First-principles data

- YPt2 (111) [Fd-3m]/SrV2O6 (001) [Pnma] stack: r2SCAN+rVV10 (remark: this method failed a lab check: work of separation) work of interfacial separation 2.78 J/m^2
- Ti5Si3 (10-10) [P6_3/mcm]/TiPtSn (110) [F-43m]: r2SCAN+rVV10 with HSE06 band edges (remark: this method failed a lab check: a barrier's change between two metals on one substrate) Schottky barrier Φn 0.83 eV, Schottky barrier Φp 0.37 eV
- Ga2AsSb (001) contacted by Mo2S3: r2SCAN with HSE06 band edges (remark: this method failed its lab check) Schottky barrier Φn 0.37 eV, Schottky barrier Φp 0.04 eV
- In0.25Al0.75P/Al0.1875Ga0.8125As on GaAs(001): HSE06+SOC conduction band offset ΔEc (positive if lower in In0.25Al0.75P) 0.204 eV, valence band offset ΔEv (positive if lower in Al0.1875Ga0.8125As) -0.719 eV, calculated bandgap of In0.25Al0.75P 2.049 eV, calculated bandgap of Al0.1875Ga0.8125As 1.534 eV
- Be_Ga at the NiAl(001)/GaAs(001) interface, 0.78×10¹⁴ per cm²: r²SCAN (remark: the reference site may not be converged; an idealized interface; this method failed its lab check on Si and Ge) impurity segregation energy (interface minus bulk GaAs) -0.30 eV
- CrB (010) [Cmcm]/SrTiO3 (100) [Pm-3m]: r2SCAN+rVV10 with HSE06 band edges (remark: this method failed a lab check: a barrier's change between two metals on one substrate) Schottky barrier Φn 0.58 eV, Schottky barrier Φp 2.75 eV
- GeO2 (101) [P4_2/mnm]/AgGaS2 (101) [I-42d] stack: r2SCAN+rVV10 work of interfacial separation 0.59 J/m^2, minimum distance across the interface d_min 1.94 Å, interface dipole Δ -0.50 eV
- TaMoN (001) [P4/nmm]/CuInTe2 (001) [I-42d]: r2SCAN+rVV10 with HSE06 band edges (remark: this method failed a lab check: a barrier's change between two metals on one substrate) Schottky barrier Φn 0.80 eV, Schottky barrier Φp 0.03 eV
- P63mc CdS(0001)A on R-3m Bi2Se3(0001): r2SCAN+rVV10 work of interfacial separation 0.37 J/m^2, minimum distance across the interface d_min 2.99 Å, interface dipole Δ 0.40 eV
- Si (110) contacted by ScSi, with Ge segregation: r2SCAN with HSE06 band edges (remark: this method failed its lab check) Schottky barrier Φn 0.48 eV, Schottky barrier Φp 0.63 eV
- monolayer WSe2 with an a-B0.6Sm0.4O1.5 overlayer: dielectric-dependent PBE0 (remark: a learned potential made the glass; this method failed its lab check; 4f levels left out) calculated insulator band gap 7.243 eV
- Ge (110) contacted by Zr2Rh: r²SCAN energy per unit interface area -0.14 J/m^2
- Cmcm SnSe(010) on Pnnm RuAs2(101): r2SCAN+rVV10 work of interfacial separation 1.26 J/m^2, minimum distance across the interface d_min 2.67 Å, interface dipole Δ -0.48 eV
- GaGeTe (0001) [R-3m]/LaSb5O12 (10-11) [R-3m] heterointerface: r2SCAN+rVV10 with HSE06 band edges valence band offset ΔEv (positive if lower in LaSb5O12) 2.77 eV, conduction band offset ΔEc (positive if lower in LaSb5O12) -1.13 eV
- TiO2 (100) [P4_2/mnm]/GeSe (100) [Pnma] heterointerface: r2SCAN+rVV10 with HSE06 band edges valence band offset ΔEv (positive if lower in GeSe) -2.74 eV, conduction band offset ΔEc (positive if lower in GeSe) -0.70 eV
- GaN with an a-Hf0.6Al0.4O1.8 overlayer: r2SCAN with hybrid band edges (remark: a learned potential made the glass; this method failed a lab check: barrier for electrons) CBO (barrier for electrons) 2.281 eV
- Fm-3m Tl2PtCl6(111) on Fm-3m Rb2TeCl6(111): r2SCAN+rVV10 with HSE06 band edges valence band offset ΔEv (positive if lower in Rb2TeCl6) -0.65 eV, conduction band offset ΔEc (positive if lower in Rb2TeCl6) -1.16 eV
- AlP (110) contacted by Rh2Ge: r2SCAN with HSE06 band edges (remark: this method failed a lab check: a barrier's change between two contacts on one III–V crystal; this method failed a lab check: a barrier's change between two nitrides or other such compounds on Si or Ge) Schottky barrier Φn 0.82 eV, Schottky barrier Φp 1.43 eV
- InAs (110) [F-43m]/InGaSb2 (100) [P-4m2] [zincblende (110)] heterointerface: r2SCAN+rVV10 with HSE06 band edges (remark: not checked against measurements) valence band offset ΔEv (positive if lower in InGaSb2) -0.64 eV, conduction band offset ΔEc (positive if lower in InGaSb2) -0.46 eV
- Cu3Au (111) [Pm-3m]/InSe (0001) [R3m] stack: r2SCAN+rVV10 minimum distance across the interface d_min 2.58 Å, interface dipole Δ 0.50 eV
- interface of GaSb with In0.125Ga0.875As0.1875Sb0.8125, (001) orientation, at the in-plane lattice constant of GaSb: HSE06+SOC conduction band offset ΔEc (positive if lower in GaSb) -0.281 eV, valence band offset ΔEv (positive if lower in In0.125Ga0.875As0.1875Sb0.8125) 0.046 eV, calculated bandgap of GaSb 0.589 eV, calculated bandgap of In0.125Ga0.875As0.1875Sb0.8125 0.355 eV
- Sr2Nb5O9 (001) [P4/mmm]/LiPd (10-10) [P-6m2] stack: r2SCAN+rVV10 work of interfacial separation 1.89 J/m^2, minimum distance across the interface d_min 1.87 Å, contact potential difference Φ(Sr2Nb5O9) − Φ(LiPd) -0.25 eV
- Ta (110)/PtSi (011) interface: r2SCAN+rVV10 interface distance d_int 1.82 Å
- I-42d SiO2(001) on P-3m1 Hf2N2S(01-11): r2SCAN+rVV10 with HSE06 band edges valence band offset ΔEv (positive if lower in Hf2N2S) -3.61 eV, conduction band offset ΔEc (positive if lower in Hf2N2S) 2.47 eV